Relaxed structures from a DFT study of SiH3CH3 adsorbed on Si-terminated IrSi(011) (axes b < a < c) precovered with 8.9 CH3 per nm²

They can include metastable forms and reference structures, such as a clean host or a free molecule. Learned potentials proposed many of the starting structures, and made any amorphous part.

A slab (C15H48Ir48Si49), relaxed in rev-vdW-DF2 with the first 48 atoms held:
160
Lattice="13.176 0 0 -5.5698 11.9409 0 0 0 27.5" pbc="T T F"
Si 6.923 2.416 6
Si -0.296 2.818 6
Si 2.237 5.401 6
Si 8.194 5.803 6
Si -2.449 8.386 6
Si 3.507 8.788 6
Si 6.04 11.371 6
Si -1.179 11.774 6
Ir 0.398 0.6 6.788
Ir 4.62 2.107 6.788
Ir 8.888 3.585 6.788
Ir -0.066 5.092 6.788
Ir 4.201 6.571 6.788
Ir 8.423 8.078 6.788
Ir -0.485 9.556 6.788
Ir 3.737 11.063 6.788
Ir 6.696 0.194 7.05
Ir 10.963 1.672 7.05
Ir 2.009 3.179 7.05
Ir 6.277 4.657 7.05
Ir -2.677 6.164 7.05
Ir 1.59 7.643 7.05
Ir 5.812 9.15 7.05
Ir -3.096 10.628 7.05
Si 2.703 0.961 7.837
Si 8.66 1.364 7.837
Si 11.193 3.947 7.837
Si 3.973 4.349 7.837
Si 6.506 6.932 7.837
Si -0.713 7.334 7.837
Si 1.82 9.917 7.837
Si 7.777 10.319 7.837
Si 12.434 0.724 8.916
Si 5.215 1.126 8.916
Si 7.747 3.709 8.916
Si 0.528 4.111 8.916
Si 3.061 6.694 8.916
Si 9.018 7.096 8.916
Si -1.625 9.68 8.916
Si 4.331 10.082 8.916
Ir 10.131 0.415 9.704
Ir 1.222 1.894 9.704
Ir 5.444 3.401 9.704
Ir 9.712 4.879 9.704
Ir 0.758 6.386 9.704
Ir 5.025 7.864 9.704
Ir -3.929 9.371 9.704
Ir 0.339 10.849 9.704
Ir 7.502 1.484 9.939
Ir -1.373 2.952 9.86
Ir 2.819 4.466 9.923
Ir 7.109 5.938 9.931
Ir -1.87 7.454 9.939
Ir 2.43 8.922 9.86
Ir 6.622 10.437 9.923
Ir -2.264 11.908 9.931
Si 3.497 2.271 10.689
Si 9.519 2.637 10.651
Si -1.193 5.243 10.691
Si 4.835 5.62 10.676
Si 7.3 8.242 10.689
Si 0.146 8.607 10.652
Si 2.61 11.214 10.689
Si -4.539 11.59 10.677
Si 0.101 2.029 11.881
Si 6.028 2.444 11.882
Si 8.601 5.027 11.877
Si 1.35 5.424 11.862
Si 3.905 8 11.882
Si -3.343 8.412 11.882
Si -0.773 10.996 11.876
Si 5.153 11.395 11.863
Ir 10.963 1.762 12.401
Ir 1.591 7.732 12.401
Ir 8.355 2.738 12.638
Ir 2.009 3.234 12.634
Ir 3.639 5.708 12.631
Ir -1.017 8.707 12.64
Ir 5.813 9.206 12.635
Ir 7.443 11.679 12.633
Ir 6.703 0.238 12.666
Ir 4.053 1.278 12.678
Ir -0.601 4.274 12.683
Ir 6.328 4.7 12.655
Ir -2.668 6.208 12.671
Ir 7.856 7.248 12.677
Ir 3.2 10.244 12.681
Ir -3.044 10.669 12.653
Si 9.082 0.573 13.565
Si 1.722 0.951 13.599
Si 4.343 3.522 13.62
Si 10.332 3.845 13.607
Si -0.284 6.543 13.571
Si 5.524 6.923 13.6
Si 8.149 9.49 13.619
Si 0.959 9.817 13.607
C 1.496 3.83 14.634
C 5.307 9.807 14.636
C 6.258 0.764 14.698
C 7.105 4.555 14.663
H 8.044 5.109 14.739
C -3.108 6.731 14.704
C -2.267 10.521 14.661
H -1.332 11.08 14.74
H 0.405 3.749 14.821
H 1.791 4.873 14.787
H 4.218 9.725 14.828
H 5.601 10.852 14.785
H 5.177 0.736 14.908
H 6.588 1.79 14.879
H 7.322 3.513 14.945
H 8.987 6.707 14.914
H -2.774 7.756 14.885
H -2.043 9.478 14.939
H 6.748 0.109 15.421
H 1.984 3.212 15.385
H 6.408 4.96 15.4
H -2.619 6.075 15.426
H 5.8 9.188 15.384
H -2.967 10.916 15.4
C 9.29 0.581 15.457
C 1.268 0.958 15.453
C 4.374 3.33 15.524
C 10.455 3.685 15.502
C -0.069 6.543 15.465
C 5.066 6.934 15.451
C 8.186 9.291 15.521
C 1.081 9.661 15.502
H 0.421 1.645 15.596
H 4.226 7.63 15.593
H 10.356 0.677 15.701
H 10.768 2.655 15.707
H 4.714 5.938 15.739
H 0.998 6.627 15.713
H 1.39 8.63 15.71
H -4.643 11.898 15.738
H 3.83 2.416 15.795
H 7.627 8.386 15.794
H 8.76 1.436 15.899
H 5.391 3.232 15.916
H -1.951 4.349 15.917
H -0.447 5.62 15.924
H -0.593 7.399 15.912
H -3.973 9.173 15.906
H 1.855 10.321 15.916
H 3.352 11.598 15.921
H 9.509 3.877 16.031
H 3.889 4.175 16.034
H 0.137 9.858 16.029
H 7.722 10.142 16.038
H 2.076 1.253 16.139
H 5.875 7.224 16.139
H 6.375 11.697 17.223
H 3.964 9.816 17.657
H 6.091 8.818 18.238
C 6.026 11.599 18.261
H 10.916 0.497 18.469
Si 5.165 9.953 18.536
H 6.9 11.695 18.922
H 4.719 9.83 19.956

A slab (C15H48Ir48Si49), relaxed in rev-vdW-DF2 with the first 48 atoms held:
160
Lattice="13.176 0 0 -5.5698 11.9409 0 0 0 27.5" pbc="T T F"
Si 6.923 2.416 6
Si -0.296 2.818 6
Si 2.237 5.401 6
Si 8.194 5.803 6
Si -2.449 8.386 6
Si 3.507 8.788 6
Si 6.04 11.371 6
Si -1.179 11.774 6
Ir 0.398 0.6 6.788
Ir 4.62 2.107 6.788
Ir 8.888 3.585 6.788
Ir -0.066 5.092 6.788
Ir 4.201 6.571 6.788
Ir 8.423 8.078 6.788
Ir -0.485 9.556 6.788
Ir 3.737 11.063 6.788
Ir 6.696 0.194 7.05
Ir 10.963 1.672 7.05
Ir 2.009 3.179 7.05
Ir 6.277 4.657 7.05
Ir -2.677 6.164 7.05
Ir 1.59 7.643 7.05
Ir 5.812 9.15 7.05
Ir -3.096 10.628 7.05
Si 2.703 0.961 7.837
Si 8.66 1.364 7.837
Si 11.193 3.947 7.837
Si 3.973 4.349 7.837
Si 6.506 6.932 7.837
Si -0.713 7.334 7.837
Si 1.82 9.917 7.837
Si 7.777 10.319 7.837
Si 12.434 0.724 8.916
Si 5.215 1.126 8.916
Si 7.747 3.709 8.916
Si 0.528 4.111 8.916
Si 3.061 6.694 8.916
Si 9.018 7.096 8.916
Si -1.625 9.68 8.916
Si 4.331 10.082 8.916
Ir 10.131 0.415 9.704
Ir 1.222 1.894 9.704
Ir 5.444 3.401 9.704
Ir 9.712 4.879 9.704
Ir 0.758 6.386 9.704
Ir 5.025 7.864 9.704
Ir -3.929 9.371 9.704
Ir 0.339 10.849 9.704
Ir 7.508 1.483 9.938
Ir 11.795 2.957 9.937
Ir 2.819 4.462 9.934
Ir 7.112 5.944 9.931
Ir -1.872 7.453 9.927
Ir 2.43 8.92 9.859
Ir 6.619 10.444 9.931
Ir -2.258 11.904 9.861
Si 3.504 2.253 10.69
Si 9.516 2.636 10.683
Si -1.195 5.26 10.694
Si 4.833 5.62 10.673
Si 7.293 8.247 10.689
Si 0.144 8.61 10.651
Si 2.614 11.212 10.69
Si -4.537 11.591 10.655
Si 0.108 2.032 11.866
Si 6.058 2.454 11.87
Si 8.61 5.035 11.876
Si 1.356 5.407 11.871
Si 3.904 8.008 11.883
Si -3.354 8.399 11.875
Si -0.777 10.982 11.888
Si 5.139 11.413 11.87
Ir 1.584 7.73 12.392
Ir -3.095 10.708 12.409
Ir 6.695 0.238 12.63
Ir 6.334 4.707 12.634
Ir 3.639 5.712 12.633
Ir -1.052 8.719 12.628
Ir 5.813 9.22 12.644
Ir 7.472 11.684 12.637
Ir 4.092 1.285 12.681
Ir 11.028 1.707 12.66
Ir 8.38 2.737 12.668
Ir 2.008 3.202 12.664
Ir -0.611 4.276 12.681
Ir -2.658 6.232 12.675
Ir 7.854 7.258 12.68
Ir 3.182 10.233 12.685
Si 9.013 0.541 13.628
Si 1.852 0.847 13.6
Si 4.35 3.542 13.616
Si 10.285 3.938 13.641
Si -0.267 6.556 13.566
Si 5.523 6.926 13.602
Si 8.188 9.516 13.575
Si 0.925 9.809 13.597
C 6.035 0.691 14.629
C 11.866 1.459 14.624
C 7.112 4.57 14.633
H -0.39 2.04 14.727
C 1.457 3.741 14.665
H 8.026 5.165 14.702
C -3.001 6.877 14.695
C 5.307 9.772 14.657
H 12.12 0.406 14.847
H 4.946 0.513 14.774
H 0.358 3.839 14.779
H -2.705 7.93 14.788
H 5.47 10.842 14.799
H 6.243 1.74 14.856
H 7.367 3.53 14.907
H 1.883 4.723 14.899
H 4.247 9.562 14.888
H 9.109 6.806 14.964
H 6.534 0.074 15.376
H 11.17 1.79 15.394
H 1.783 3.017 15.414
H 6.412 4.946 15.38
H -2.431 6.289 15.414
H 5.91 9.226 15.386
C 8.998 0.454 15.535
C 1.916 0.614 15.494
C 4.369 3.405 15.522
C -0.023 6.487 15.457
C 5.133 6.93 15.467
C 8.364 9.466 15.473
C 0.852 9.668 15.491
C 10.178 3.91 15.553
H 1.051 6.536 15.686
H 4.294 7.617 15.651
H 1.15 8.643 15.736
H -3.182 11.575 15.652
H 3.907 2.457 15.812
H 4.805 5.933 15.777
H -3.751 9.499 15.756
H 9.707 2.978 15.886
H 5.377 3.412 15.947
H 9.578 4.734 15.95
H -0.423 5.558 15.884
H -0.519 7.336 15.944
H 7.929 8.545 15.886
H -0.167 9.838 15.873
H 7.865 10.329 15.934
H 2.975 11.45 15.857
H 9.998 0.487 15.976
H 0.92 0.6 15.958
H 8.405 1.28 15.957
H 2.522 1.358 16.022
H 11.18 3.971 16.006
H 3.792 4.216 15.986
H 1.536 10.338 16.024
H 5.975 7.235 16.108
H 6.366 11.708 17.205
H 4.017 9.781 17.72
H 6.186 8.807 18.183
C 6.079 11.584 18.259
H 10.972 0.468 18.525
Si 5.256 9.919 18.544
H 6.988 11.678 18.87
H 4.881 9.765 19.981

A slab (C15H48Ir48Si49), relaxed in rev-vdW-DF2 with the first 48 atoms held:
160
Lattice="13.176 0 0 -5.5698 11.9409 0 0 0 27.5" pbc="T T F"
Si 6.923 2.416 6
Si -0.296 2.818 6
Si 2.237 5.401 6
Si 8.194 5.803 6
Si -2.449 8.386 6
Si 3.507 8.788 6
Si 6.04 11.371 6
Si -1.179 11.774 6
Ir 0.398 0.6 6.788
Ir 4.62 2.107 6.788
Ir 8.888 3.585 6.788
Ir -0.066 5.092 6.788
Ir 4.201 6.571 6.788
Ir 8.423 8.078 6.788
Ir -0.485 9.556 6.788
Ir 3.737 11.063 6.788
Ir 6.696 0.194 7.05
Ir 10.963 1.672 7.05
Ir 2.009 3.179 7.05
Ir 6.277 4.657 7.05
Ir -2.677 6.164 7.05
Ir 1.59 7.643 7.05
Ir 5.812 9.15 7.05
Ir -3.096 10.628 7.05
Si 2.703 0.961 7.837
Si 8.66 1.364 7.837
Si 11.193 3.947 7.837
Si 3.973 4.349 7.837
Si 6.506 6.932 7.837
Si -0.713 7.334 7.837
Si 1.82 9.917 7.837
Si 7.777 10.319 7.837
Si 12.434 0.724 8.916
Si 5.215 1.126 8.916
Si 7.747 3.709 8.916
Si 0.528 4.111 8.916
Si 3.061 6.694 8.916
Si 9.018 7.096 8.916
Si -1.625 9.68 8.916
Si 4.331 10.082 8.916
Ir 10.131 0.415 9.704
Ir 1.222 1.894 9.704
Ir 5.444 3.401 9.704
Ir 9.712 4.879 9.704
Ir 0.758 6.386 9.704
Ir 5.025 7.864 9.704
Ir -3.929 9.371 9.704
Ir 0.339 10.849 9.704
Ir 7.509 1.483 9.938
Ir 11.795 2.956 9.937
Ir 2.819 4.461 9.933
Ir 7.112 5.943 9.931
Ir -1.872 7.453 9.925
Ir 2.43 8.92 9.859
Ir 6.619 10.444 9.931
Ir -2.258 11.904 9.861
Si 0.144 8.61 10.65
Si 3.504 2.253 10.69
Si 9.516 2.635 10.685
Si -1.194 5.26 10.693
Si 4.833 5.62 10.673
Si 7.292 8.247 10.688
Si 2.614 11.212 10.691
Si -4.537 11.591 10.655
Si 0.107 2.031 11.866
Si 6.058 2.452 11.87
Si 8.608 5.033 11.876
Si 1.356 5.406 11.871
Si 3.903 8.007 11.883
Si -3.356 8.399 11.874
Si -0.776 10.982 11.889
Si 5.138 11.413 11.87
Ir 1.583 7.729 12.393
Ir -3.095 10.707 12.409
Ir 6.696 0.238 12.635
Ir 6.332 4.705 12.633
Ir 3.638 5.71 12.632
Ir -1.053 8.718 12.627
Ir 5.812 9.218 12.642
Ir 7.471 11.683 12.637
Ir 4.092 1.284 12.68
Ir 11.028 1.706 12.662
Ir 8.381 2.736 12.67
Ir 2.007 3.201 12.664
Ir -0.611 4.275 12.68
Ir -2.66 6.231 12.667
Ir 7.853 7.257 12.679
Ir 3.182 10.233 12.686
Si 9.017 0.538 13.633
Si 1.852 0.846 13.6
Si 4.35 3.54 13.616
Si 10.285 3.938 13.639
Si -0.268 6.555 13.562
Si 5.522 6.925 13.602
Si 8.186 9.517 13.573
Si 0.923 9.81 13.596
C 6.042 0.695 14.634
C 11.864 1.462 14.63
C 7.11 4.571 14.631
H -0.391 2.042 14.73
C 1.457 3.743 14.663
H 8.023 5.165 14.7
C -3.001 6.877 14.684
C 5.307 9.768 14.656
H 4.955 0.512 14.782
H 0.358 3.841 14.777
H -2.706 7.931 14.778
H 5.48 10.836 14.8
H 12.115 0.411 14.859
H 6.244 1.746 14.856
H 7.365 3.531 14.908
H 1.882 4.726 14.896
H 4.243 9.568 14.882
H 9.109 6.804 14.957
H 6.548 0.085 15.381
H 11.167 1.799 15.396
H 1.782 3.02 15.413
H 6.411 4.948 15.377
H -2.429 6.288 15.4
H 5.901 9.219 15.389
C 9.011 0.441 15.541
C 1.916 0.61 15.493
C 4.368 3.402 15.522
C -0.029 6.485 15.455
C 5.119 6.93 15.466
C 8.358 9.465 15.472
C 0.835 9.671 15.491
C 10.177 3.919 15.552
H 4.271 7.607 15.636
H -3.155 11.584 15.649
H 1.045 6.534 15.686
H 1.125 8.645 15.74
H 3.911 2.45 15.811
H 4.8 5.93 15.776
H -3.759 9.513 15.756
H 9.708 2.987 15.889
H 5.375 3.415 15.949
H 9.572 4.743 15.941
H -0.429 5.555 15.88
H -0.525 7.333 15.944
H 7.933 8.534 15.874
H -0.186 9.848 15.863
H 7.842 10.316 15.939
H 2.963 11.447 15.855
H 10.013 0.444 15.979
H 0.919 0.564 15.951
H 8.441 1.277 15.972
H 2.498 1.369 16.028
H 11.179 3.984 16.005
H 3.786 4.21 15.987
H 1.518 10.339 16.028
H 5.953 7.244 16.112
H 7.983 6.115 17.234
H -2.724 7.922 17.531
H -2.269 6.307 18.125
C -2.879 7.196 18.343
Si 8.482 6.745 18.494
H 7.651 7.959 18.758
H -2.508 7.642 19.277
H 8.268 5.775 19.61

A slab (C14H42Ir48Si48), relaxed in rev-vdW-DF2 with the first 48 atoms held:
152
Lattice="13.176 0 0 -5.5698 11.9409 0 0 0 27.5" pbc="T T F"
Si 6.923 2.416 6
Si -0.296 2.818 6
Si 2.237 5.401 6
Si 8.194 5.803 6
Si -2.449 8.386 6
Si 3.507 8.788 6
Si 6.04 11.371 6
Si -1.179 11.774 6
Ir 0.398 0.6 6.788
Ir 4.62 2.107 6.788
Ir 8.888 3.585 6.788
Ir -0.066 5.092 6.788
Ir 4.201 6.571 6.788
Ir 8.423 8.078 6.788
Ir -0.485 9.556 6.788
Ir 3.737 11.063 6.788
Ir 6.696 0.194 7.05
Ir 10.963 1.672 7.05
Ir 2.009 3.179 7.05
Ir 6.277 4.657 7.05
Ir -2.677 6.164 7.05
Ir 1.59 7.643 7.05
Ir 5.812 9.15 7.05
Ir -3.096 10.628 7.05
Si 2.703 0.961 7.837
Si 8.66 1.364 7.837
Si 11.193 3.947 7.837
Si 3.973 4.349 7.837
Si 6.506 6.932 7.837
Si -0.713 7.334 7.837
Si 1.82 9.917 7.837
Si 7.777 10.319 7.837
Si 12.434 0.724 8.916
Si 5.215 1.126 8.916
Si 7.747 3.709 8.916
Si 0.528 4.111 8.916
Si 3.061 6.694 8.916
Si 9.018 7.096 8.916
Si -1.625 9.68 8.916
Si 4.331 10.082 8.916
Ir 10.131 0.415 9.704
Ir 1.222 1.894 9.704
Ir 5.444 3.401 9.704
Ir 9.712 4.879 9.704
Ir 0.758 6.386 9.704
Ir 5.025 7.864 9.704
Ir -3.929 9.371 9.704
Ir 0.339 10.849 9.704
Ir 7.502 1.484 9.939
Ir -1.373 2.952 9.86
Ir 2.819 4.466 9.923
Ir 7.109 5.938 9.93
Ir -1.87 7.455 9.939
Ir 2.43 8.922 9.861
Ir 6.622 10.437 9.923
Ir -2.264 11.908 9.931
Si 3.497 2.271 10.689
Si 9.519 2.637 10.652
Si -1.193 5.244 10.69
Si 4.834 5.619 10.676
Si 7.3 8.241 10.688
Si 0.146 8.607 10.652
Si 2.61 11.214 10.69
Si -4.538 11.59 10.676
Si 0.1 2.029 11.881
Si 6.029 2.442 11.882
Si 8.601 5.026 11.877
Si 1.349 5.424 11.862
Si 3.903 7.999 11.881
Si -3.344 8.413 11.883
Si -0.772 10.997 11.877
Si 5.152 11.394 11.862
Ir 10.963 1.762 12.401
Ir 1.59 7.732 12.402
Ir 8.355 2.736 12.639
Ir 2.008 3.235 12.633
Ir 3.639 5.707 12.631
Ir -1.018 8.708 12.639
Ir 5.811 9.204 12.631
Ir 7.441 11.678 12.63
Ir 6.704 0.238 12.671
Ir 4.053 1.278 12.678
Ir -0.602 4.274 12.682
Ir 6.328 4.698 12.652
Ir -2.669 6.209 12.671
Ir 7.856 7.249 12.678
Ir 3.201 10.244 12.683
Ir -3.046 10.67 12.653
Si 9.088 0.573 13.57
Si 1.72 0.952 13.598
Si 4.343 3.52 13.62
Si 10.331 3.847 13.607
Si -0.287 6.544 13.571
Si 5.524 6.921 13.598
Si 8.145 9.492 13.62
Si 0.958 9.817 13.607
C 1.498 3.834 14.633
C 5.297 9.798 14.632
C 6.265 0.762 14.704
C 7.106 4.552 14.66
H 8.043 5.109 14.737
C -3.113 6.736 14.702
C -2.27 10.526 14.662
H -1.332 11.081 14.738
H 0.408 3.756 14.82
H 1.796 4.877 14.784
H 4.206 9.717 14.818
H 5.592 10.842 14.785
H 5.185 0.731 14.917
H 6.592 1.79 14.883
H 7.327 3.51 14.941
H 8.981 6.71 14.911
H -2.782 7.762 14.884
H -2.052 9.484 14.945
H 6.761 0.11 15.425
H 1.986 3.215 15.383
H 6.408 4.952 15.399
H -2.625 6.081 15.426
H 5.785 9.18 15.382
H -2.968 10.93 15.399
C 9.306 0.57 15.464
C 1.259 0.963 15.45
C 4.375 3.326 15.523
C 10.449 3.689 15.501
C -0.075 6.541 15.465
C 5.065 6.927 15.451
C 8.174 9.302 15.523
C 1.075 9.66 15.502
H 0.414 1.654 15.587
H 4.221 7.617 15.592
H 10.373 0.654 15.711
H 10.758 2.658 15.709
H 4.719 5.928 15.736
H 0.992 6.623 15.716
H 1.374 8.626 15.711
H -4.659 11.906 15.738
H 3.83 2.411 15.792
H 7.634 8.384 15.794
H 8.782 1.425 15.914
H 5.391 3.225 15.914
H -1.957 4.351 15.917
H -0.455 5.618 15.921
H -0.599 7.397 15.912
H -3.986 9.208 15.917
H 1.852 10.314 15.916
H 3.358 11.587 15.921
H 9.503 3.885 16.026
H 3.891 4.17 16.035
H 0.131 9.865 16.027
H 7.684 10.144 16.032
H 2.065 1.257 16.139
H 5.874 7.22 16.138
